{"compound": "CF2 adsorbed on α-cristobalite SiO2(101) with 4.9 F per nm²", "system": "coverage 0.61 per nm², reacted: CF3 (with F from the surface, on Si)", "method": "rev-vdW-DF2//r2SCAN+rVV10", "remark": "not checked against measurements; other products may be lower", "energy of reactive adsorption from the gas phase, negative for exothermic adsorption [eV]": -0.80}
{"compound": "H2S/monoclinic HfO2(001) adsorption system, bare surface", "system": "coverage 0.95 per nm², reacted: split into SH (on Hf) and H (on O), 1 S-H bond opened", "method": "HSE06-D3//r2SCAN+rVV10", "remark": "not checked against measurements; the surface is metastable, as it has a lower form; other products may be lower", "energy of reactive adsorption from the gas phase, negative for exothermic adsorption [eV]": -2.57}
{"compound": "F2 adsorbed on bare α-Al2O3(0001)", "system": "coverage 0.73 per nm², reacted: split into 2 × F (on Al), 1 F-F bond opened", "method": "HSE06-D3//r2SCAN+rVV10", "remark": "not checked against measurements; the gap nearly closes, so it's sensitive to the cell and method", "energy of reactive adsorption from the gas phase, negative for exothermic adsorption [eV]": -4.16}
{"compound": "Si2H6 adsorbed on bare RuAl(110)", "system": "coverage 1.00 per nm², reacted: split into 2 × SiH (on Ru) and 4 × H (on Ru), 4 Si-H and 1 Si-Si bonds opened", "method": "vdW-DF2", "remark": "the same calculation in r2SCAN+rVV10 missed its lab check", "energy of reactive adsorption from the gas phase, negative for exothermic adsorption [eV]": -3.41}
{"compound": "C2H4 adsorbed on Si0.5Ge0.5(100)-(2×1), with one H on each dimer atom", "system": "coverage 0.82 per nm², reacted: C2H5 (with H from the surface, on Si)", "method": "ωB97M-V//r2SCAN+rVV10", "remark": "not checked against measurements; one random arrangement of the alloy; other products may be lower", "energy of reactive adsorption from the gas phase, negative for exothermic adsorption [eV]": -1.60}
{"compound": "AlMe3 adsorbed on fluorinated rutile SnO2(110), with 4.7 terminal F and 4.7 bridging F per nm²", "system": "coverage 0.78 per nm², reacted: its Al on 2 F, rearranged, and in the adsorbate 1 Al-C bond opened and 1 C-C bond formed", "method": "RPBE-D3//r2SCAN+rVV10", "remark": "not checked against measurements; electrons probably enter the slab's conduction band, so it's sensitive to the cell and method; depends on the slab's thickness; counts from the monomer, though the vapour can be largely dimers", "energy of reactive adsorption from the gas phase, negative for exothermic adsorption [eV]": -4.05}
{"compound": "CoCp(CO)2 adsorbed on bare W(110)", "system": "coverage 0.88 per nm², reacted: split into CoC6H5O (on W) and CO (on W), 1 Co-C bond opened", "method": "vdW-DF2", "remark": "the same calculation in r2SCAN+rVV10 missed its lab check; other products may be lower", "energy of reactive adsorption from the gas phase, negative for exothermic adsorption [eV]": -3.05}
{"compound": "NiCp2 adsorbed on Si(100)-(2×1), with one H on each dimer atom", "system": "coverage 0.85 per nm², reacted: 2 of its C on 1 Si, inserted into a surface bond, and in the adsorbate 2 Ni-C bonds opened, and in the surface 1 Si-Si bond opened", "method": "RPBE-D3//r2SCAN+rVV10", "remark": "not checked against measurements; other products may be lower", "energy of reactive adsorption from the gas phase, negative for exothermic adsorption [eV]": -0.89}
{"compound": "AlMe3 adsorbed on GaN(0001), with three F for every four top Ga atoms", "system": "coverage 0.95 per nm², reacted: split into AlC2H6 (on F and Ga) and CH3 (on Ga), 1 Al-C bond opened", "method": "r2SCAN+rVV10", "remark": "not checked against measurements; the slab has an unscreened polarization field; counts from the monomer, though the vapour can be largely dimers; other products may be lower", "energy of reactive adsorption from the gas phase, negative for exothermic adsorption [eV]": -4.74}
{"compound": "O2 adsorbed on Ru(0001), with a full layer of H in fcc hollows", "system": "coverage 0.99 per nm², reacted: O2H (with H from the surface, on Ru)", "method": "RPBE", "remark": "not checked against measurements; other products may be lower", "energy of reactive adsorption from the gas phase, negative for exothermic adsorption [eV]": -0.60}
{"compound": "O2 adsorbed on Ge(100)-(2×1), with one Cl on each dimer atom", "system": "coverage 0.78 per nm², reacted: 2 of its O on 1 Ge, inserted into a surface bond, and in the surface 1 Ge-Ge bond opened", "method": "HSE06-D3//r2SCAN+rVV10", "remark": "not checked against measurements; other products may be lower", "energy of reactive adsorption from the gas phase, negative for exothermic adsorption [eV]": -0.96}
{"compound": "atomic N on adsorbate-free rutile TiO2(110)", "system": "coverage 0.87 per nm², reacted: NO (with O from the surface, on Ti)", "method": "HSE06-D3//r2SCAN+rVV10", "remark": "not checked against measurements; depends on the slab's thickness; other products may be lower", "energy of reactive adsorption from the gas phase, negative for exothermic adsorption [eV]": -1.08}
{"compound": "β-Si3N4(0001) surface bearing 6.0 NH2 and 6.0 NH per nm², with adsorbed XeF2", "system": "coverage 0.67 per nm², reacted: split into Xe (unbound), F (unbound) and F (on Si), 2 Xe-F bonds opened", "method": "ωB97M-V//r2SCAN+rVV10", "remark": "not checked against measurements", "energy of reactive adsorption from the gas phase, negative for exothermic adsorption [eV]": -3.15}
{"compound": "EtOH adsorbed on bare Ta(110)", "system": "coverage 0.81 per nm², reacted: split into C2H5O (on Ta) and H (on Ta), 1 O-H bond opened", "method": "vdW-DF2", "remark": "the same calculation in r2SCAN+rVV10 missed its lab check; other products may be lower", "energy of reactive adsorption from the gas phase, negative for exothermic adsorption [eV]": -3.06}
{"compound": "SiH4 adsorbed on bare diamond(100), with symmetric dimers (2×1)", "system": "coverage 0.99 per nm², reacted: split into SiH3 (on C) and H (on C), 1 Si-H bond opened", "method": "rev-vdW-DF2//r2SCAN+rVV10", "remark": "the same calculation in r2SCAN+rVV10 missed its lab check; other products may be lower", "energy of reactive adsorption from the gas phase, negative for exothermic adsorption [eV]": -3.74}
{"compound": "acetylacetone (enol) adsorbed on hydroxylated wurtzite ZnO(0001), with 5.6 bridging OH per nm²", "system": "coverage 0.92 per nm², reacted: split into C5H7O2 (on Zn) and H (on O), 1 O-H bond opened", "method": "RPBE-D3//r2SCAN+rVV10", "remark": "not checked against measurements; the slab has an unscreened polarization field; other products may be lower", "energy of reactive adsorption from the gas phase, negative for exothermic adsorption [eV]": -1.92}
{"compound": "acetylacetone (enol) adsorbed on hydroxylated bixbyite Y2O3(111), with 3.1 bridging OH per nm²", "system": "coverage 0.52 per nm², reacted: split into C5H7O2 (on Y) and H (on O), 1 O-H bond opened", "method": "RPBE-D3//r2SCAN+rVV10", "remark": "not checked against measurements; other products may be lower", "energy of reactive adsorption from the gas phase, negative for exothermic adsorption [eV]": -2.11}
{"compound": "H2O2 on clean Cu(111)", "system": "coverage 1.14 per nm², reacted: split into 2 × OH (on Cu), 1 O-O bond opened", "method": "vdW-DF2", "remark": "the same calculation in r2SCAN+rVV10 missed its lab check; other products may be lower", "energy of reactive adsorption from the gas phase, negative for exothermic adsorption [eV]": -3.49}
{"compound": "C2H4 on clean Mo(110)", "system": "coverage 0.89 per nm², reacted: split into C2H2 (on Mo) and 2 × H (on Mo), 2 C-H bonds opened", "method": "RPBE", "remark": "the same calculation in r2SCAN+rVV10 missed its lab check; other products may be lower", "energy of reactive adsorption from the gas phase, negative for exothermic adsorption [eV]": -2.07}
{"compound": "H2O2 adsorbed on bare monoclinic ZrO2(-111)", "system": "coverage 0.75 per nm², reacted: split into O2H (on Zr) and H (on O), 1 O-H bond opened", "method": "r2SCAN+rVV10", "remark": "other products may be lower", "energy of reactive adsorption from the gas phase, negative for exothermic adsorption [eV]": -2.20}
{"compound": "O2 adsorbed on Co(0001), with a full layer of H in fcc hollows", "system": "coverage 1.19 per nm², reacted: O2H (with H from the surface, on Co)", "method": "r2SCAN+rVV10", "remark": "not checked against measurements; other products may be lower", "energy of reactive adsorption from the gas phase, negative for exothermic adsorption [eV]": -1.18}
{"compound": "CoCp2 adsorbed on bare AlN(10-10)", "system": "coverage 1.08 per nm², reacted: split into CoC10H8 (on Al and N) and 2 × H (on N), 3 Co-C and 2 C-H bonds opened", "method": "HSE06-D3//r2SCAN+rVV10", "remark": "not checked against measurements; other products may be lower", "energy of reactive adsorption from the gas phase, negative for exothermic adsorption [eV]": -3.90}
{"compound": "GaEt3 adsorbed on bare β-Ga2O3(010)", "system": "coverage 0.73 per nm², reacted: split into GaC4H10 (on O) and C2H5 (on Ga), 1 Ga-C bond opened", "method": "ωB97M-V//r2SCAN+rVV10", "remark": "not checked against measurements; the surface is metastable, as it has a lower form; other products may be lower", "energy of reactive adsorption from the gas phase, negative for exothermic adsorption [eV]": -3.89}
{"compound": "adsorption structure of SiH3 on unterminated cubic TaN(100), distorted", "system": "coverage 0.65 per nm², reacted: split into SiH (on N and Ta) and 2 × H (on Ta), 2 Si-H bonds opened", "method": "rev-vdW-DF2", "remark": "the same calculation in r2SCAN+rVV10 missed its lab check; the thin slab distorts; the surface is metastable, as it has a lower form; other products may be lower", "energy of reactive adsorption from the gas phase, negative for exothermic adsorption [eV]": -2.98}